At the r2SCAN level, an O atom (bonded to 1 In and 3 Zn; 2.93 Å from the defect) at an O vacancy (charge 0; the missing O was bonded to 1 In and 3 Zn; nearest metals Zn at 1.7 Å, In at 1.9 Å, Zn at 2.1 Å, Zn at 2.4 Å and Zn at 3.2 Å) in a-In-Zn-O (cation ratio In:Zn = 1:3) (remark: not checked against measurements; a learned potential made the glass; it may ionize in a larger cell; with the core hole its sign may differ) shows an O 1s binding energy shift without final-state effects, relative to the O average in the defect-free film of -0.13 eV and an O 1s binding energy shift without final-state effects, relative to the same atom in the absence of the defect of 0.01 eV.

According to transition-state theory on HSE06-D3(BJ)//r2SCAN+rVV10, the reaction Ru(tmm)(CO)3 → Ru(tmm)(CO)2* + CO (Ru(tmm)(CO)3 = tricarbonyl(trimethylenemethane)ruthenium) at a full inhibitor layer of butylphosphonic acid (bound by BuPO3H2 + OH* → PC4H10O3* + H2O; 0.7 per nm²) on methylated a-SiO2 representing SiOCH, with surface densities of 2.8 nm⁻² for Si-CH3 and 1.4 nm⁻² for OH (1.45 nm² supercell, gas pressure 10 Pa) (remark: not checked against measurements; one patch of a glass that a learned potential made; the slab may have a lower form; with estimated vibrations) has an Arrhenius activation energy at 250 °C, relative to the adsorbed state of 1.88 eV, a decadic logarithm of the rate coefficient in s⁻¹ for reaction out of the adsorbed state at 250 °C of -5.0, a log k_b (base 10, backward reaction, s⁻¹) at 250 °C of 11.8, an Arrhenius activation energy for desorption of the gaseous product at 250 °C of 0.16 eV, a log10[k_des(product) (s⁻¹)] at 250 °C of 12.4 and a log10 of the reaction probability at 250 °C of -17.4.

At the DD-PBE0 level, the O-site F dopant in low-density a-InGaZnO4 (4.75 g/cc) (local environment of the original O: Ga–O 1.84 and 2.02 Å, In–O 2.25 Å, Zn–O 2.35 Å) (remark: a learned potential made the glass; not checked against measurements; one site in one model) shows an O vacancy filling energy relative to ½F2 (q = 0 empty, q = +1 filled, E_F at the CBM, negative if exothermic) of -4.30 eV.

According to r2SCAN, indium-doped Al0.67Sc0.33N, rocksalt phase, doping level 2.08% of cation sites (zero external stress, random alloy modelled by one Al31Sc16InN48 SQS) (remark: the same calculation in r2SCAN+rVV10 missed its lab check) has an E − E_wz of 160.2 meV per formula unit.

At the transition-state theory on r2SCAN+rVV10 level, the reaction Mo(C6H6)2 → C12H11Mo* + H* (by C-H scission, on the surface's metal atoms) at a full inhibitor layer of bis(dimethylamino)dimethylsilane (bound by SiMe2(NMe2)2 → SiC4H12N* + C2H6N*; 1.1 per nm²) on bare (100) face of TiN (1.78 nm² supercell, gas pressure 10 Pa) (remark: not checked against measurements; a structure isn't fully relaxed; from a constrained structure, not a true saddle; with estimated vibrations) shows a log10 of the reaction probability at 250 °C of -15.4.

At the B3LYP-D4/C-PCM with 12 explicit outer waters level, aqueous [TiO(C2H3O2)(H2O)4]⁺ (pentagonal bipyramidal, singlet, ligand bound by 2 carboxyl O; ligand, in any protonation state: acetate) shows an average Ti–O bond distance for coordinated carboxy groups of 2.160 Å, a d_avg(Ti=O) of 1.672 Å, an average Ti–OH₂ bond length of 2.157 Å, a number of solute–outer water hydrogen bonds with the solute as donor of 8 and a number of hydrogen bonds accepted from outer-sphere water molecules of 4.

At the RPBE at r2SCAN's lattice level, C_{Si}–Ge_{Si} in 4H-SiC (space group P6_3mc) (4H polytype, charge 0, Cs symmetry, local vibrational mode: the 3rd highest of 4, in a phonon gap) (remark: its lab check passed, but had no case like this) shows a harmonic wavenumber of 701 cm⁻¹.

At the HSE06 on r2SCAN+rVV10 geometries level, Fe in place of Ti at the 180° domain wall on (100) in tetragonal BaTiO3 (with a and b clamped to SrTiO3, charge -1, defect at (0.5, 0.5, 0.5) of the non-polar parent's cell, one defect per 65 Å² of wall, wall moving held flat) (remark: not checked against measurements; may not be converged with the cell's length) shows an E_b of the pristine domain wall (same wall area) of 0.413 eV.